Cu<sub>12</sub>Sb<sub>4</sub>S<sub>13</sub> tetrahedrite; DFT-r2SCAN; mean Bader effective charge Q<sub>B</sub> of Cu: 0.54 e; mean Bader effective charge Q<sub>B</sub> of Sb: 1.11 e; mean Bader effective charge Q<sub>B</sub> of S: -0.84 e
NaRhTeO6 (space group P-31c); DFT-r2SCAN; mean atomic volume: 13 Å3/atom
Au1 C1 Nb2 (space group R-3m, #166); DFT-r2SCAN (remark: metallic, and in good metals electrons carry most of the heat); electronic thermal conductivity LσT at 300 K (Wiedemann–Franz): 25 W m⁻¹ K⁻¹; Pugh's ratio B/G: 2.26; longitudinal wave speed c<sub>L</sub>: 5.40 km/s; transverse elastic wave velocity v<sub>t</sub>: 2.85 km/s; mean sound velocity v<sub>m</sub>: 3.19 km/s; T<sub>Debye</sub>: 384 K; glass limit of κ<sub>lat</sub>: 1.0 W m⁻¹ K⁻¹
Pa1 Rb5 Se5 (space group C2/m, #12); r²SCAN+rVV10; energy separation between the two highest valence bands: 0.00 eV
Hg1 O8 P2 Pu1 (space group C2/m, #12); r²SCAN+U; μ<sub>0M</sub>: 0.25 T
At4 Ca1 Yb1 (space group P2/m, #10); r²SCAN+rVV10; ΔH<sub>f</sub>: -1.5 eV atom⁻¹
Br4 Cl2 Os1 Tl2 (space group C2/m, #12); r²SCAN+rVV10; mean Os spin moment together with the spin it induces in its surroundings: 2 Bohr magnetons
Br8 Cs4 Na1 Rb3 (space group R-3m, #166); r²SCAN+rVV10; electron effective mass: 0.39 m0
Zr2ZnAs (space group Amm2); DFT-r2SCAN; Zr 4d partial density of states at the Fermi level per eV per Zr atom: 0.96; Zn 3d partial density of states at the Fermi level per eV per Zn atom: 0.031; As 4s partial density of states at the Fermi level per eV per As atom: 0.006; As 4p partial density of states at the Fermi level per eV per As atom: 0.049
As2 Ca1 Mn2 (space group I4/mmm, #139); DFT-HSE06; calculated E<sub>g</sub>^dir: 1.30 eV
Au1 Cu2 Pt1 Ti2 Zn2 (space group P-4m2, #115); DFT-r2SCAN; number of electrons in occupied 3d states per Ti atom: 3.1; band center ε_3d − E<sub>F</sub> of occupied Ti states: -2.12 eV; number of electrons in occupied 5d states per Pt atom: 9.0; band center ε_5d − E<sub>F</sub> of occupied Pt states: -4.04 eV; number of electrons in occupied 3d states per Cu atom: 9.7; band center ε_3d − E<sub>F</sub> of occupied Cu states: -3.18 eV
Cl4 Np1 (space group C2/m, #12); r²SCAN+rVV10 shifted to the HSE06 gap; principal index of refraction at λ = 589 nm with vibration direction 40° from c: 1.94; refractive index n along [010] at λ = 589 nm: 2.04; refractive index n at 25° from [100] (λ = 589 nm): 2.13
C7H19Cl2IrOP2 (space group Pc); r²SCAN+rVV10; number of electrons in occupied 5d states per Ir atom: 7.6; centroid of the occupied Ir 5d PDOS (E<sub>VBM</sub> = 0): -2.50 eV; number of electrons in occupied 1s states per H atom: 0.6; centroid of the occupied H 1s PDOS (E<sub>VBM</sub> = 0): -4.50 eV; number of electrons in occupied 2p states per C atom: 3.3; centroid of the occupied C 2p PDOS (E<sub>VBM</sub> = 0): -4.56 eV
Li1 Lu1 Mn1 O3 (space group Cmcm, #63); r²SCAN+U; mean Bader effective charge Q<sub>B</sub> of Li: 0.89 e; mean Bader effective charge Q<sub>B</sub> of Lu: 2.16 e; mean Bader effective charge Q<sub>B</sub> of Mn: 1.34 e; mean Bader effective charge Q<sub>B</sub> of O: -1.47 e
Ga1 Ir6 Ru1 (space group P4/mmm, #123); DFT-r2SCAN; shear modulus: 178 GPa; Young's modulus: 452 GPa; Poisson's ratio σ: 0.27; volumetric mass density: 19.5 g/cm³; bulk modulus (K): 332 GPa; elastic anisotropy (universal index): 0.15
DyFe2Si2 (space group I4/mmm); DFT-r2SCAN; average Bader volume of Dy: 15.5 Å³; average Bader volume of Fe: 13.2 Å³; average Bader volume of Si: 17.8 Å³